{"formula": "Pd5Au2Cu", "sg": "Pbam", "case": "neutral Pd vacancy (site 3 of 3), 32-atom cell", "xc": "optPBE-vdW", "density of states within about 0.4 eV of the Fermi level [states/eV per atom]": 1.086}
{"formula": "Ta2WMoN4", "sg": "P3m1", "case": "neutral W-on-Ta antisite (site 2 of 2), 32-atom cell", "xc": "r2SCAN+rVV10", "remark": "doubtful: the cells may differ in a second way, such as a distortion that only some of them made, so their differences needn't come from the stated change", "density of states within about 0.4 eV of the Fermi level [states/eV per atom]": 0.277}
{"formula": "IrNb", "sg": "No. 51", "case": "Nb-site Mo (Mo_Nb) (site 2 of 2), 1 in 12", "xc": "OFR2", "density of states within about 0.4 eV of the Fermi level [states/eV per atom]": 0.825}
{"formula": "LaYNiCu", "sg": "Amm2", "case": "neutral Y vacancy, 24-atom cell", "xc": "PBEsol", "density of states within about 0.4 eV of the Fermi level [states/eV per atom]": 0.824}
{"formula": "Hf4GeC2P", "sg": "No. 187", "xc": "LDA", "density of states within about 0.4 eV of the Fermi level [states/eV per atom]": 0.320}
{"formula": "Cu3Au-type Ag3Au", "xc": "r²SCAN", "density of states within about 0.4 eV of the Fermi level [states/eV per atom]": 0.258}
{"formula": "Al5PdRh4", "sg": "No. 123", "case": "neutral missing Rh atom (V_Rh) (site 1 of 2), 40-atom cell", "xc": "r2SCAN+SOC", "density of states within about 0.4 eV of the Fermi level [states/eV per atom]": 0.297}
{"formula": "AlCoIrV", "sg": "No. 216", "case": "neutral Ir-on-Al antisite defect (Ir_Al), 32-atom cell", "xc": "r²SCAN", "density of states within about 0.4 eV of the Fermi level [states/eV per atom]": 0.483, "net spin moment of the cell [μB]": 17.98, "largest spin moment on one atom [μB]": 1.707}
{"formula": "Nb3WSeTe7", "sg": "Cm", "case": "neutral Te vacancy (site 3 of 7), 36-atom cell", "xc": "LDA", "density of states within about 0.4 eV of the Fermi level [states/eV per atom]": 0.773}
{"formula": "Zr3O", "sg": "No. 182", "case": "Zr-site Ni (Ni_Zr), 1 in 18", "xc": "r2SCAN+rVV10", "density of states within about 0.4 eV of the Fermi level [states/eV per atom]": 0.648}
{"formula": "BiPtBa", "sg": "No. 187", "case": "neutral H interstitial (H_i), 24-atom cell", "xc": "MS1", "density of states within about 0.4 eV of the Fermi level [states/eV per atom]": 0.607}
{"formula": "AlGaIn4Sb6", "sg": "No. 5", "case": "In-site Sn (Sn_In) (site 1 of 4), 8.33% Sn", "xc": "HSE06", "density of states within about 0.4 eV of the Fermi level [states/eV per atom]": 0.354}